Crystal & Symmetry & System & Method & Remark & Result \\
\hline
H-terminated Ge(110) (one H per top Ge atom) with 4.4 HF per nm² adsorbed & - & cell area 1.36 nm² & r²SCAN+rVV10 & a rebuilt layer, which a real surface needn't reach & q_H from Bader charge analysis, averaged over added H with 1 Ge in the first coordination shell -0.30 e; d(H-Ge), mean for added H bonded to 1 Ge 1.528 Å \\
Rh2Si & Pnma & Co2Si-type structure, axes b < a < c, in tension along [001], other stresses relaxed & r2SCAN meta-GGA & - & ε$_{trans}$ (⊥ load, ⊥ [100]) at ε$_{axial}$ = +15% -5.5 %; ε$_{trans}$ (⊥ load, ⊥ [100]) at ε$_{axial}$ = +17.5% -6.5 %; ε$_{trans}$ (⊥ load, ⊥ [100]) at ε$_{axial}$ = +20% -7.5 %; ε$_{trans}$ (⊥ load, ⊥ [100]) at ε$_{axial}$ = +22.5% -8.4 % \\
amorphous HfO2 with 6.7 OH per nm² & - & Hf atom (in C7H11HfN; bonded to N and 5 C, and to 3 O of the surface) of the adsorbed product of the step O-H* + O-Hf(C5H5)(NMe2)2* → (O)2Hf(C5H5)(NMe2)* + HNMe2 (earlier: HfCp(NMe2)3 binds at O-H and loses NMe2 as HNMe2), coverage 0.84 per nm² & PBEsol ΔSCF on r²SCAN+rVV10 geometries & not checked against measurements; one small patch, and a learned potential made the glass; the product may have lower forms; less sure for a transition metal in a compound & Hf 4f7/2 binding energy shift with respect to Hf coordinated by 3 N and 5 C in gas-phase CpHf(NMe2)3 0.09 eV \\
β-Si$_{3}$N$_{4}$(0001) with NH$_{2}$ and NH coverages of 6.0 and 6.0 nm⁻² & - & etch step (*N)SiF3 + H2S(g) → *NH + SiF3(SH)(g) (H2S breaking the last Si-N back bond; once the site has reacted with 2 HF; the site also has a dative bond), in-plane cell area of 1.50 nm² & HSE06-D3(BJ)//r²SCAN+rVV10 with a ωB97M-V cluster correction & r2SCAN+rVV10 missed its lab check on barriers; other bonds change too; the reference surface relaxed to a lower form & activation energy from the adsorbed state 1.40 eV; transition state energy E$_{TS}$ referenced to the free reactants 1.05 eV; reverse activation barrier with respect to the adsorbed final state 1.47 eV; overall E$_{a}$ (max. rise from any state to a later one, incl. desorption) 1.40 eV \\
amorphous InGaZnO$_{4}$ cooled from the melt at 3 K/ps & - & Zn atom (neighbours O at 1.91, 1.96 and 2.11 Å; H at 1.56 Å; nearest metal Ga at 2.88 Å; 1.56 Å from the defect) at an O vacancy holding one H (charge -1; as H on metal; the missing O was bonded to 1 In, 1 Ga and 1 Zn; nearest metals Ga at 1.6 Å, In at 1.9 Å, Zn at 1.9 Å, Ga at 3.2 Å and In at 3.5 Å) & LAK on r²SCAN geometries & such values missed their lab check; a learned potential made the glass; metals trap two of the electrons, and in HSE06 such forms are almost never as stable as charge +1; includes a lasting rearrangement of the glass; the sign means little, as η is near 1 & C_Q(⁶⁷Zn) -30.4 MHz; quadrupolar asymmetry 0.98 \\
wurtzite AlN & P63mc & Ce on Al's site, neutral, 1 unpaired electron & r2SCAN meta-GGA & - & Ce off-site displacement Δr 0.00 Å \\
short-circuited Mo(110)/HfO$_{2}$(001)/Mo(110) capacitor with a polar Pca2_1 film & - & 8 cation planes thick, bcc Mo strained to fit the film, abrupt single-domain model, polarization counted from cubic fluorite, with 1/2 O removed for each outermost cation at its top interface & r²SCAN+rVV10 & not checked against measurements & polarisation-induced change in mean electron barrier Δφ$_{n}$ (both interfaces, up state minus down state) -0.73 eV; E$_{up}$ − E$_{down}$ per unit area 0.29 J/m²; first-order offset voltage applied to the top electrode to make P$_{up}$ and P$_{down}$ equally stable -0.27 V \\
zinc blende CdTe & - & vacancy on the cadmium sublattice paired with the hydrogen interstitial, charge +1, Cs symmetry, local vibrational mode: the 2nd highest of 3 found about its light atoms, a bend or wag of H across its bond to Te & HSE06 at r²SCAN's lattice & - & harmonic wavenumber for a supercell of 64 lattice sites with single-k-point sampling 412 cm⁻¹ \\
Ti2CN & I41/amd & K migration by the vacancy mechanism, an ordered alloy, on Ti's site, paired with a vacancy of Ti & optB86b-vdW on r²SCAN geometries & not checked against measurements; the host rearranges differently round the pair and the lone vacancy & solute–vacancy binding energy (positive = attractive) 0.79 eV \\
HfC & Fm$\bar{3}$m & osmium atom occupying a carbon lattice site & PBEsol on r²SCAN geometries & not checked against measurements & Os impurity formation energy, referenced to bulk Os and diamond 7.97 eV \\
non-crystalline In-Ga oxide of metal composition In:Ga = 2:1 & - & O atom (bonded to 2 In and 1 Ga; 3.42 Å from the defect) at an O vacancy (charge 0; the missing O was bonded to 2 In and 2 Ga; nearest metals In at 1.8 Å, Ga at 1.8 Å, In at 2.1 Å, Ga at 2.3 Å and Ga at 3.7 Å) & r2SCAN meta-GGA & not checked against measurements; a learned potential made the glass; with the core hole its sign may differ & O 1s binding energy shift without final-state effects, relative to the O average in the defect-free film -0.30 eV; initial-state O 1s core-level shift (CLS) from the same atom's binding energy in the pristine structure 0.36 eV \\
Ru(0001) (clean surface) & - & ordered monolayer of the carboxylic acid C7H5F9O2 (R-COOH → RCOO* + ½ H2, R = 1H,1H,2H,2H-perfluorohexyl), 2.27 molecules/nm², 1 per cell & BEEF-vdW on rev-vdW-DF2 geometries & this kind of calculation missed its lab check; such changes were mostly too negative & coating-induced work function change -0.60 eV \\
Ge4SeS3 & P-1 & interstitial O, an ordered alloy & HSE06 hybrid DFT & - & minimum O–Ge interatomic distance in charge state 0 1.72 Å; minimum O–Ge interatomic distance in charge state -2 1.93 Å \\
non-crystalline In-Ga oxide of metal composition In:Ga = 1:2 & - & O atom (bonded to 1 In and 2 Ga; 2.69 Å from the defect) at an O vacancy holding one H (charge +1; as H on metal; the missing O was bonded to 3 Ga; nearest metals Ga at 1.9 Å, Ga at 1.9 Å, Ga at 2.6 Å, In at 3.2 Å and Ga at 3.3 Å) & r2SCAN meta-GGA & not checked against measurements; a learned potential made the glass; without the cell's charged background, about 0.2 eV higher per unit of positive charge; with the core hole its sign may differ & O 1s binding energy shift without final-state effects, relative to the O average in the defect-free film 0.11 eV; initial-state O 1s core-level shift (CLS) from the same atom's binding energy in the pristine structure -0.09 eV \\
aqueous conversion of [Ni(NH3)3(H2O)3]³⁺ (octahedral, doublet) to [Ni(NH3)3(H2O)3]³⁺ (octahedral, quartet) & - & - & PBE0-D3(BJ)/SMD//B3LYP-D4 with no outer waters & not checked against measurements & standard Gibbs energy change at 25 °C 89.2 kJ mol⁻¹ \\
amorphous phase of HfAl$_{2}$O$_{5}$ & - & reaction Hf-O + HBr → Hf-Br + H-O of one molecule with one Hf-O bond, at one 2.11 Å bond of the attacked HfO7 unit, selected for low transition-state energy, the leaving O bound to 3 Hf and 1 Al at 93°, 105° and 150° from the bond & PBE0-D3(BJ) on r²SCAN+rVV10 geometries & a learned potential made the glass & calculated band gap at Γ of the host cell before the molecule is added 6.58 eV \\
Rh & Fm$\bar{3}$m & cleavage on the (311) plane, interlayer spacing 1.15 Å at the cleavage plane & PBEsol on rescaled r²SCAN geometries & not checked against measurements; may be of another magnetic state & relaxed work of separation W$_{sep}$ in the 1×1 surface cell (both surfaces combined) 5.82 J/m²; sum of the unrelaxed surface energies of the two cleavage faces (γ$_{1}$ + γ$_{2}$) 6.05 J/m²; rigid-block cohesive strength estimated at the separation of maximum traction in r2SCAN 36.3 GPa \\
OH-terminated α-cristobalite SiO$_{2}$(101) with 4.9 single Si-OH groups per nm² & - & band of the bend of OH bonded to Si (3 modes per cell) at the reacting site after the step O-H* + Mo(NMe2)4 → O-Mo(NMe2)3* + HNMe2, simulation cell of 1.6 nm² & r²SCAN+rVV10 & such values missed their lab check in r2SCAN+rVV10; the product may have lower forms & lower end of the band's harmonic frequency range 995 cm⁻¹; harmonic frequency ω of the band's highest-frequency mode 1040 cm⁻¹; vibrational wavenumber (harmonic, probing field normal to the surface) 1034 cm⁻¹; harmonic frequency for in-plane polarization 1021 cm⁻¹ \\
m-ZrO$_{2}$ & - & osmium atom occupying a zirconium lattice site, charge -3, spin 1/2, about C1 symmetry, nucleus: O with 1 Os at 1.97 Å and 2 Zr at 2.00 to 2.12 Å, 1.97 Å from the atom with the most spin & r²SCAN on HSE06 geometries & this charge is never the stable one; in a test radical the isotropic part was over 25% off the all-electron value & isotropic ¹⁷O HFCC -9.89 MHz; ¹⁷O dipolar hyperfine coupling T (A∥ = a$_{iso}$ + 2T) -10.4 MHz \\
amorphous phase of In-Ga-Zn-O with 5:1:6 cation stoichiometry & - & In atom (neighbours O at 2.08, 2.10, 2.18 and 2.35 Å; H at 1.78 Å; nearest metal Zn at 3.07 Å; 1.78 Å from the defect) at an O vacancy with one H 2.7 Å away (charge 0; as H on metal; the missing O was bonded to 2 In and 2 Zn; the metals nearest to the vacant site are In at 2.0 Å, Zn at 2.0 Å, In at 2.2 Å, Zn at 2.7 Å and Ga at 3.6 Å) & HSE06 on r²SCAN geometries & not checked against measurements; a learned potential made the glass; this method's Ga and In couplings were 30 to 70% too small in two measured radicals; the isotropic part lacks core polarization; this form is never the stable one in HSE06 & isotropic part of the ¹¹⁵In hyperfine tensor -104 MHz; ¹¹⁵In A-tensor principal value (smallest by absolute value) -84.0 MHz; A$_{mid}$(¹¹⁵In) (hyperfine principal value of intermediate magnitude) -111 MHz; ¹¹⁵In hyperfine coupling tensor principal component (largest in magnitude) -116 MHz \\
hydroxylated α-Al$_{2}$O$_{3}$(0001) slab carrying 15.3 bridging OH groups per square nanometre & - & reaction O-H* + AlHMe2 → O-AlMe2* + H2 (first ligand exchange), simulation cell of area 1.37 nm² & r²SCAN+rVV10 & other bonds change too & calculated band gap of the thin slab at the transition state (surface states included) 4.93 eV; calculated thin-slab band gap including surface states after the reaction and removal of any gaseous product 4.86 eV \\
zircon-type HfSiO$_{4}$ & - & aluminum atom occupying a silicon lattice site paired with silicon on the hafnium site, charge -2, spin 1/2, about C1 symmetry, nucleus: Si with 3 O at 1.67 to 1.77 Å, part of the defect and with the most spin & r²SCAN on HSE06 geometries & - & local spin population from Voronoi analysis 0.630 electrons \\
tungsten on the gallium site near the interface of a-Al$_{2}$O$_{3}$ on a-InGa$_{3}$Zn$_{2}$O$_{8}$ & - & 0.6 Å into the amorphous InGa3Zn2O8 from interface 1, at a site bonded to 4 O, Fermi level at the VBM of amorphous InGa3Zn2O8, against bcc W and α-Ga & r2SCAN meta-GGA & one site in one model; includes a wider rearrangement of the stack; not converged with the cell's size; not checked against measurements & ΔH$_{f}$ (q = +2) -3.31 eV \\
gaseous W(CO)4(PMe3)⁺ & - & doublet, cation of: tetracarbonyl(trimethylphosphine)tungsten & ωB97X-D3(BJ) & - & zero-point energy E$_{ZP}$ 4.029 eV \\